Computed values

crystal	case	theory	remark	result
clean α-Al₂O₃(0001) slab	Cl atom (in Cl4Nb; bonded to Nb; one of 2 alike) of reacted NbCl5 (split into Cl4Nb (on Al and O) and Cl (on Al)), adsorbate coverage of 0.73 per nm²	r2SCAN ΔSCF on r2SCAN+rVV10 geometries	its lab check passed, but had no case like this; other products may be lower	EB(Cl 2p3/2) (adsorbate-free surface E_vac = 0, calibrated to one experimental line) 203.58 eV
clean Ru(0001) surface	Cl atom (bonded to 3 Ru of the surface; one of 2 alike) of the adsorbed product of the step MoO2Cl* → MoO2* + Cl* (earlier: MoO2Cl2 dissociates at its bond to Cl), adsorbate coverage of 0.99 per nm²	PBEsol ΔSCF on r2SCAN+rVV10 geometries	its lab check passed, but had no case like this; the product may have lower forms	Cl 2p3/2 core-electron binding energy (CEBE) from EF on a scale anchored to one measured line 198.91 eV
Si(100)-(2×1), with one F on each dimer atom	Cl atom (in Cl3Hf; bonded to Hf; one of 3 alike) of reacted HfCl4 (split into Cl3FHf (with F from the slab, on F) and Cl (on Si)), coverage 0.85 per nm²	HSE06 ΔSCF on r2SCAN+rVV10 geometries	its lab check passed, but had no case like this; other products may be lower	EB(Cl 2p3/2) (adsorbate-free surface E_vac = 0, calibrated to one experimental line) 204.87 eV
a-SiO₂ functionalized with OH at 4.1 groups/nm²	Cl atom (bonded to Si; accepting an H bond from O; one of 2 alike) of intact adsorbed SiCl2, adsorbate coverage of 0.69 per nm²	r2SCAN ΔSCF on r2SCAN+rVV10 geometries	its lab check passed, but had no case like this; one small patch, and a learned potential made the glass; the surface is metastable, as it has a lower form; at best metastable, as a reacted form is lower	EB(Cl 2p3/2) (adsorbate-free surface E_vac = 0, calibrated to one experimental line) 204.82 eV